* Sn3C2Ge (P3m1): rev-vdW-DF2 ρ_calc 6.258 g/cm³, average nearest-neighbour interatomic distance 2.282 Å, unit cell dimension a 3.778 Å, unit-cell edge length c 19.45 Å, first-shell ⟨d⟩ at the Sn site 2.264 Å
* hexagonal close-packed palladium: DFT-PBEsol ρ_calc 12.10 g/cm³, average nearest-neighbour interatomic distance 2.718 Å, unit cell dimension a 2.718 Å, unit-cell edge length c 4.563 Å, Pd-site bond length averaged over the 12 nearest neighbours 2.744 Å; vs observed: Pd (Fm-3m): density 12 g/cm³ (at STP)
* Mg4ReN4 (P-43m), -1.5% biaxial strain in the (001) plane: DFT-PBEsol ρ_calc 5.143 g/cm³, average nearest-neighbour interatomic distance 2.053 Å, smallest first-neighbour distance of magnesium 2.091 Å, longest Mg–X distance (X = first-shell neighbor) 2.433 Å, relative change in the (001) interplanar spacing 1.002 %
* GeBiGaSe₄ (I4̄m2, tetragonal): DFT-PBE ρ_calc 6.219 g/cm³, average nearest-neighbour interatomic distance 2.739 Å, unit cell dimension a 5.719 Å, unit-cell edge length c 10.89 Å, Ga-site bond length averaged over the 6 nearest neighbours 2.767 Å
* tetragonal PTO: DFT-PBEsol (remark: doubtful) ρ_calc 7.998 g/cm³, unit-cell edge length c 4.189 Å; vs observed: density 7.82 g/cm³ (macedonite, tetragonal, natural mineral), a = 3.896, c = 4.136 Å (tetragonal perovskite type)
* Pb₂CGe (P3m1, trigonal): DFT-PBEsol ρ_calc 8.492 g/cm³, average nearest-neighbour interatomic distance 2.410 Å, unit cell dimension a 4.029 Å, unit-cell edge length c 6.943 Å, first-shell ⟨d⟩ at the Pb site 2.380 Å
* VPdSi (P-62m): DFT-PBE (remark: not the ground state) ρ_calc 7.194 g/cm³, average nearest-neighbour interatomic distance 2.464 Å, unit cell dimension a 6.281 Å, unit-cell edge length c 3.759 Å, Pd-site bond length averaged over the 4 nearest neighbours 2.424 Å
* C₂SiN₄ (Imma, orthorhombic): DFT-PBEsol ρ_calc 3.680 g/cm³, average nearest-neighbour interatomic distance 1.522 Å, unit cell dimension a 4.799 Å, b lattice parameter 5.320 Å, unit-cell edge length c 7.643 Å, first-shell ⟨d⟩ at the C site 1.721 Å